First-principles data

PBEsol run on Pt5PdGe2Si (space group Pm) (remark: doubtful: it includes the strain energy of another functional's geometry) finished: ΔE_f = -0.5 eV per atom
PET-OMat-S (machine-learned potential) run on CuCo₂MnGe₂ (space group P3̄m1, trigonal) finished: ΔE_f = -0.1 eV per atom
SevenNet-l3i5 (machine-learned potential) run on Au₂CoIn (space group P3m1, trigonal) finished: ΔE_f = 0.3 eV per atom
LDA run on Mo₆CaS₈ (space group R3̄, rhombohedral) finished: ΔE_f = -1.2 eV per atom